First-principles data

Q: What does optB86b-vdW give for a substitutional Cl impurity at the S site (Cl_S) (site 2 of 5) in a sheet of zirconium tin sulfide ZrSn₄S₁₀ (site fraction 1/20) (remark: doubtful: it includes the strain energy of another functional's geometry)?
A: The energy of substitution is -0.76 eV.

Q: What does r2SCAN meta-GGA give for a neutral Ir vacancy (V_Ir) in iron iridium cobalt silicide Fe₄IrCoSi₂ (space group P4̄m2) (32-atom supercell)?
A: The electronic density of states near the Fermi level (within about 0.4 eV) is 0.556 states/eV per atom, the spin polarisation of the electronic states near the Fermi level is -21.54 %, the M_tot per cell is 40.1 μ_B and the maximum local spin moment is 2.918 μ_B.

Task: estimate the r2SCAN meta-GGA result for a neutral Ti vacancy (V_Ti) in tantalum titanium carbide TaTi₄C₅ (space group I4/m) (30-atom supercell).
Answer: electronic density of states near the Fermi level (within about 0.4 eV) 0.254 states/eV per atom

Task: estimate the GGA-PBEsol result for ordered Zn₀.₂₅Cd₀.₇₅O₂ (space group R3̄).
Answer: enthalpy of formation -0.64 eV per atom